Within r²SCAN, HfTi$_{2}$TaN$_{4}$ (P2/m, no. 10) is found to have a DOS at E$_{F}$ of 0.41 per eV per atom.
Pd$_{8}$SnGe$_{2}$ (Immm, no. 71) was studied in r²SCAN, where its DOS at E$_{F}$ equals 0.28 per eV per atom.
SrLaZn$_{2}$ (P4/mmm, no. 123) was studied in r²SCAN, where its DOS at E$_{F}$ equals 0.66 per eV per atom.
Within r²SCAN, BaMgGe (P4/nmm, no. 129) is found to have a DOS at E$_{F}$ of 0.076 per eV per atom.
Within r²SCAN, SrCa$_{4}$Sn$_{15}$ (P4/mmm, no. 123) is found to have a DOS at E$_{F}$ of 0.23 per eV per atom.
Within r²SCAN, SrScCu$_{2}$ (P4/mmm, no. 123) is found to have a DOS at E$_{F}$ of 0.91 per eV per atom.
Within r²SCAN, TaFeNiPt (Pmmm, no. 47) is found to have a DOS at E$_{F}$ of 0.71 per eV per atom.
Within r²SCAN, TaB$_{3}$ (C2/m, no. 12) is found to have a DOS at E$_{F}$ of 0.19 per eV per atom.
Hf$_{2}$TaPt$_{9}$ (P4/mmm, no. 123) was studied in r²SCAN, where its DOS at E$_{F}$ equals 0.54 per eV per atom.
CaLa$_{3}$Au$_{4}$ (I4/mmm, no. 139) was studied in r²SCAN, where its DOS at E$_{F}$ equals 0.71 per eV per atom.
La$_{3}$FeIn$_{3}$Ge$_{2}$ (P$\bar{6}$2m, no. 189) was studied in r²SCAN, where its DOS at E$_{F}$ equals 0.38 per eV per atom.
Within r²SCAN, La$_{3}$Nb$_{2}$P$_{2}$N$_{4}$ (I4/mmm, no. 139) is found to have a DOS at E$_{F}$ of 0.20 per eV per atom.
FePd (Pmma, no. 51) was studied in r²SCAN, where its DOS at E$_{F}$ equals 0.62 per eV per atom.
Within r²SCAN, CrFeZn$_{2}$ (P4mm, no. 99) is found to have a DOS at E$_{F}$ of 0.38 per eV per atom.
Within r²SCAN, YPd$_{4}$Cu$_{3}$ (P4/mmm, no. 123) is found to have a DOS at E$_{F}$ of 0.31 per eV per atom.
La$_{2}$ScGe$_{2}$ (P4/mbm, no. 127) was studied in r²SCAN, where its DOS at E$_{F}$ equals 0.53 per eV per atom.
Within r²SCAN, NiPd$_{3}$Zn (C2/c, no. 15) is found to have a DOS at E$_{F}$ of 0.74 per eV per atom.
orthorhombic Ba2Cu3ErO7 was studied in r²SCAN, where its DOS at E$_{F}$ equals 0.19 per eV per atom.
YbPt$_{3}$Ga$_{2}$ (P6/mmm, no. 191) was studied in r²SCAN, where its DOS at E$_{F}$ equals 0.46 per eV per atom.
CrCo$_{3}$As$_{4}$ (Pm, no. 6) was studied in r²SCAN, where its DOS at E$_{F}$ equals 0.38 per eV per atom.
Within r²SCAN, ScNiRh$_{4}$Ga$_{2}$ (P4/mmm, no. 123) is found to have a DOS at E$_{F}$ of 0.26 per eV per atom.
BaMg2IrGe (P4/mmm) was studied in r²SCAN, where its DOS at E$_{F}$ equals 0.42 per eV per atom.
TaMnRu$_{2}$ (P4/mmm, no. 123) was studied in r²SCAN, where its DOS at E$_{F}$ equals 0.43 per eV per atom.
Within r²SCAN, TiV$_{2}$C$_{2}$ (R$\bar{3}$m, no. 166) is found to have a DOS at E$_{F}$ of 0.29 per eV per atom.